DFT results

Co3Mn3S2O4 (C2/m, #12) by r²SCAN -> calculated electronic band gap 0.0 eV
Mg2CdZnO4 (P3m1), neutral Cd vacancy, 32-atom cell, from the pure elements by GGA-PBEsol -> formation enthalpy 4.9 eV
WSeTe (P-3m1, #164), 2D slab, N = 2 layers by DFT-LDA (remark: doubtful) -> ionization energy 5.6 eV
Zr2SnGeSi2N8 (Pm) by DFT-LDA -> electron effective mass m* 0.93 m_e